Calculated properties

rev-vdW-DF2 gives TaCl5* on Al-terminated Al3Ta(110) a zero-point energy change on adsorption of 0.01 eV, a net Bader charge on the adsorbate of -1.92 e, a work function change on adsorption (one adsorbate per 1.4 nm²) of 0.96 eV and a highest harmonic wavenumber of the adsorbate of 304 cm-1.
PBEsol on HSE06 geometries predicts that interstitial carbon in ZB GaAs (charge 0, spin 1, about Cs symmetry, nucleus: As with 4 Ga at 2.42 to 2.46 Å, 4.92 Å from the atom with the most spin, mean of 2 alike) (remark: the isotropic part lacks core polarization; in a test radical the isotropic part was over 25% off the all-electron value) has an isotropic ⁷⁵As hyperfine coupling a of 33.2 MHz and an axial ⁷⁵As hyperfine coupling b (A∥ = a + 2b) of 5.79 MHz.
rev-vdW-DF2 predicts that adsorbed NH3 on Ru(10-11) has a zero-point energy change on adsorption of 0.1 eV, a net Bader charge on the adsorbate of 0.14 e, a work function change on adsorption (one adsorbate per 0.93 nm²) of -1.00 eV and a highest harmonic wavenumber of the adsorbate of 3445 cm-1.
optB86b-vdW on r2SCAN geometries predicts that dissolved Al in TiB2 [P6/mmm] (rich limits set by the pure elements or spontaneous vacancies, ignoring other compounds) (remark: not checked against measurements; may not be converged with the cell's size; this route is in doubt) has an equilibrium activation energy of diffusion as an interstitial, from its most stable site (Ti-rich) of 8.59 eV and an equilibrium activation energy of diffusion as an interstitial, from its most stable site (B-rich) of 11.42 eV.
ωB97M-V//ωB97X-D3(BJ) predicts that gaseous MoF2(NH2) (name: amidodifluoromolybdenum) (remark: not checked against measurements) has a vertical ionization energy of 8.89 eV, an adiabatic ionization energy of 8.42 eV and a vertical electron affinity of 0.68 eV.
DFT (PBEsol) predicts that a single Rh adatom at an A step (with a square microfacet) of Ir(111) has an energy at the step's foot relative to the terrace of -1.513 eV.
RPBE at r2SCAN's lattice predicts that Zn on Si's site next to interstitial F in diamond cubic Si [Fd-3m] (charge -1, C1 symmetry, local vibrational mode: the only one, mainly a stretch of Si-F) has a harmonic wavenumber (64-site cell, one k-point) of 726 cm-1.
r2SCAN+rVV10//rev-vdW-DF2 gives an adlayer of NO on Al/Ni-terminated NiAl(110) (0.94 nm² cell) (remark: not checked against measurements) a mean adsorption energy per adsorbate (negative if bound) (1.1 per nm²) of -2.14 eV, a mean adsorption energy per adsorbate (negative if bound) (2.1 per nm²) of -2.05 eV, a mean adsorption energy per adsorbate (negative if bound) (4.3 per nm²) of -1.96 eV, a mean adsorption energy per adsorbate (negative if bound) (5.3 per nm²) of -1.86 eV, a mean adsorption energy per adsorbate (negative if bound) (13.8 per nm²) of -1.42 eV and a mean adsorption energy per adsorbate (negative if bound) (14.9 per nm²) of -1.33 eV.
r2SCAN with HSE06 band edges gives a substitutional iridium impurity at the titanium site in anatase TiO2 (remark: spin-orbit coupling matters here, and is left out; less sure for a partly filled d or f shell; the host's gap is unsure) a transition level above valence band (+4/+3) of 0.58 eV, a transition level below conduction band (+4/+3) of 3.06 eV, a transition level above valence band (+3/+2) of 0.91 eV, a transition level below conduction band (+3/+2) of 2.72 eV, a transition level above valence band (+2/+1) of 1.73 eV and a transition level below conduction band (+2/+1) of 1.90 eV.
CCSD(T)//ωB97X-D3(BJ) predicts that the reaction SiFBrI(g) + e⁻ → SiFI⁺(g) + Br(g) + 2e⁻ (remark: not checked against measurements) has a thermochemical threshold energy at 0 K of 11.51 eV.
rev-vdW-DF2 predicts that adsorbed Mo(CH2CCH2) on Mo(321) (remark: this method missed its lab check) has a formation energy (against Mo(s), CH4(g) and H2(g)) of 2.18 eV.
harmonic transition-state theory on r2SCAN+rVV10//rev-vdW-DF2 gives the reaction AlH(CH3)Cl* → AlH(CH3)* + Cl* on Al/Rh-terminated RhAl(110) (remark: the same calculation in rev-vdW-DF2 missed its lab check on barriers) a log10 of the forward rate constant in s⁻¹ (200 °C) of 12.4, a log10 of the forward rate constant in s⁻¹ (300 °C) of 12.5, a log10 of the forward rate constant in s⁻¹ (400 °C) of 12.5 and a log10 of the reaction probability per collision from the gas (300 °C) of 0.0.
r2SCAN meta-GGA predicts that the R3m phase of InGaZnO4 with silicon impurities occupying 6.25% of the gallium lattice sites (7.7×10²⁰ per cm³) (crystal with Ga and Zn in separate layers, periodic array of neutral dopants, at the undoped r2SCAN lattice, no spin-orbit coupling) (remark: the same calculation in HSE06 missed its lab check) has a calculated change in the band gap (undoped host with as many electrons in jellium) of -0.001 eV, a rise of the absorption edge (undoped host with as many electrons in jellium) of 1.007 eV, an optical effective mass (undoped host with as many electrons in jellium) of 0.390 m_e and a unscreened plasma energy (undoped host with as many electrons in jellium) of 1.65 eV.
r2SCAN meta-GGA gives an O atom (bonded to 2 In and 1 Ga at 1.83 to 2.12 Å) (the lower in coupling of 2 such) in indium gallium oxide (amorphous, 1 In per 1 Ga) (defect-free, quenched sample 4) (remark: such values missed their lab check; a learned potential made the glass) a quadrupole coupling C_Q of ¹⁷O of 3.27 MHz and a field-gradient asymmetry η of 0.06.
PBE0-D3(BJ) predicts that the gas-phase reaction GaCl2(dmae) → GaCl2 + dmae (dmae: 2-dimethylaminoethoxo) (remark: not checked against measurements) has a bond dissociation enthalpy at 298 K of 436.2 kJ/mol and a reaction entropy at 298 K and 1 bar of 212 J/(mol K).
rev-vdW-DF2 predicts that CH3CH(CH3)O* + NH3* -> CH3CH(CH3)OH* + NH2* on N/Ti-terminated TiN (100) (remark: not checked against measurements) has a reaction energy (each species adsorbed separately) of 1.00 eV.
r2SCAN+rVV10 gives the reaction Hf(NMe2)4 → HfC8H24N4(H)* (in which the surface's O-H bond parts, with what it took from the surface in brackets; Hf(NMe2)4 = tetrakis(dimethylamido)hafnium) at a full inhibitor layer of 3-hexyne (bound by hexyne + H* → C6H11*; 2.5 per nm²), less one molecule per cell, on a-HfO2 with an OH site density of 6.7 sites/nm² (1.19 nm² cell) (remark: not checked against measurements; an unconfirmed saddle; one patch of a glass that a learned potential made) a transition-state energy (relative to the separated reactants) of -1.00 eV, an activation barrier (from the adsorbed state) of 0.03 eV and a shift of the transition-state energy by the inhibitor (inhibited less uninhibited surface, each at its best site) of 1.46 eV.
ωB97M-V/SMD//B3LYP-D4 gives the third intermediate in the aqueous cleavage of the Si-O bond of Si(NH2)2(OH)-OSiH3 (a cluster model of silicon oxynitride) by H3PO4 (3 further explicit waters, etchant at 1 mol/L, associative path; at this point: adduct) a Si-O Wiberg bond order (bond to the leaving group) of 0.61, an intrinsic atomic orbital charge on the central Si of 1.79 e and an intrinsic atomic orbital charge on the leaving O of -1.03 e.
PBEsol + Boltzmann transport with a constant relaxation time gives Li2AuSn [F-43m] (r2SCAN structure) (remark: the same calculation in r2SCAN missed its lab check on Hall coefficients for a constant mean free path) an ordinary weak-field Hall coefficient at 295 K (negative if electron-like) of 2.23 ×10⁻¹⁰ m³/C.
optB88-vdW//rev-vdW-DF2 predicts that cyclo[CH2CH2CH2CH2CH2]* → cyclo[CH2CH2CH2CH2CH]* + H* on the Si-terminated (10-12) surface of TaSi2 (remark: not checked against measurements) has a reaction energy (each species adsorbed separately) of -0.11 eV.
HSE06 ΔSCF on r2SCAN geometries gives a Zn atom (neighbours O at 1.88, 1.88 and 1.89 Å; nearest metal Zn at 3.07 Å; 2.21 Å from the defect) at an O vacancy (charge +2; the missing O was bonded to 2 In and 2 Zn; nearest metals Zn at 2.2 Å, In at 2.3 Å, In at 2.4 Å, Zn at 2.5 Å and Zn at 3.4 Å) in amorphous InGaZnO4 (remark: not checked against measurements; a learned potential made the glass; without the cell's charged background, about 0.2 eV higher per unit of positive charge) a core-level Zn 2p binding-energy shift (relative to its element's mean in the defect-free film) of 0.50 eV.
ωB97X-D3(BJ) gives gaseous GeHMe3⁺ (doublet, cation of: trimethylgermane) a largest C-Ge-H angle of 118 degrees.
HISS + transition-state theory with r2SCAN prefactors predicts that H_i defect in amorphous In-Zn oxide, cation ratio In:Zn = 1:1 (162-atom sample no. 2) (remark: a learned potential made the glass; the activation energy is too high, to judge by measurements) has a log10 of the defect's diffusivity in cm²/s (charge +1, at 100 °C) of -19.1, a log10 of the defect's diffusivity in cm²/s (charge +1, at 200 °C) of -15.3, a log10 of the defect's diffusivity in cm²/s (charge +1, at 300 °C) of -12.9 and a log10 of the defect's diffusivity in cm²/s (charge +1, at 400 °C) of -11.2.
ωB97M(2)//PBE0-D3(BJ) predicts that the gas-phase reaction TeMe(iBu) → TeMe + iBu (remark: spin-orbit coupling is treated only roughly) has a bond dissociation enthalpy at 298 K of 223.0 kJ/mol.
r2SCAN ΔSCF predicts that the nitrogen–oxygen complex (N(Ge)–O(i)) in Ge-I (at the measured lattice, charge +1, atom: Ge with 1 O at 1.76 Å, 1 N at 2.04 Å and 2 Ge at 2.51 Å, 1.8 Å from the defect) (remark: such values missed their lab check; one k-point can split like atoms by about 0.3 eV; less sure, as charge may have moved towards the hole; it made Ge-O's shifts about four times too small) has a core-level Ge 2p binding-energy shift (relative to the perfect crystal) of 1.08 eV.
PBE0-D3(BJ)//ωB97X-D3(BJ) predicts that gaseous TaEtCl2 (name: dichloro(ethyl)tantalum) (remark: not checked against measurements; a ground state's spin is unsure) has a vertical ionization energy of 7.35 eV, an adiabatic ionization energy (the cation is rearranged) of 6.60 eV, a vertical electron affinity of 0.84 eV, an adiabatic electron affinity of 0.93 eV and an anion vertical detachment energy of 1.13 eV.
rev-vdW-DF2 predicts that MoO2(NH2)Br2* dissociation to MoO2(NH)Br2* and H* on the Mo/N termination of β-Mo2N(001) has a N-H distance in the transition state (breaking bond) of 1.39 Å, a magnitude of the transition state's imaginary frequency (rigid slab) of 1311 cm-1, a net Bader charge on the adsorbate in the transition state of -1.76 e and a zero-point correction to the forward barrier of -0.21 eV.
HSE06 on r2SCAN+rVV10 geometries gives antipolar Pbca HfO2 co-doped with 12.5% Nb on the cation sublattice and 6.25% N on the anion sublattice (stress-free, one quasi-random Hf28Nb4O60N4 cell) (remark: not checked against measurements) an energy relative to the polar Pca21 phase of 0.3 meV per formula unit.
LAK + Boltzmann transport with a constant relaxation time predicts that LuNi4B [P6/mmm] (r2SCAN structure) (remark: the same calculation in r2SCAN missed its lab check on Hall coefficients for a constant mean free path; a component's sign depends on the scattering that is assumed; so anisotropic that a polycrystal's value can lie far from the mean) has an ordinary weak-field Hall coefficient at 295 K (negative if electron-like) (field along a) of 1.71 ×10⁻¹⁰ m³/C, an ordinary weak-field Hall coefficient at 295 K (negative if electron-like) (field along c) of 2.53 ×10⁻¹⁰ m³/C and an ordinary weak-field Hall coefficient at 295 K (negative if electron-like) (averaged over directions) of 1.99 ×10⁻¹⁰ m³/C.
transition-state theory on ωB97M-V//r2SCAN+rVV10 predicts that the reaction N-H* + HfCl4 → N-HfCl3* + HCl (first ligand exchange) on AlN (10-10) surface, NH2:Al = 1:1 and H:N = 1:1 in the top layer, NH2 on Al and H on N (0.93 nm² cell) (remark: r2SCAN+rVV10 missed its lab check on barriers; other bonds change too; the products lie above the transition state) has a log10 of the rate constant of crossing the barrier in s⁻¹ (from the adsorbed state, 100 °C) of 0.0, a log10 of the rate constant of crossing the barrier in s⁻¹ (from the adsorbed state, 200 °C) of 2.6, a log10 of the rate constant of crossing the barrier in s⁻¹ (from the adsorbed state, 300 °C) of 4.3 and a log10 of the rate constant of crossing the barrier in s⁻¹ (from the adsorbed state, 400 °C) of 5.5.
r2SCAN-D4//PBE0-D3(BJ) predicts that the gas-phase reaction RuCp2 + NH3 → RuCp(NH2) + CpH (remark: not checked against measurements) has a reaction enthalpy at 298 K of 289.0 kJ/mol.
r2SCAN+rVV10 predicts that Sc-doped m-Hf0.5Zr0.5O2 (P21/c), 6.25 cat% Sc, with 1.56% compensating O vacancies (clamped to the polar phase's (111) plane at 0% biaxial strain, in its own lowest orientation, one quasi-random Hf15Zr15Sc2O63 cell) (remark: the monoclinic phase is strongly distorted) has an effective coordination number of O of 3.2 and a mean bond length of O of 2.125 Å.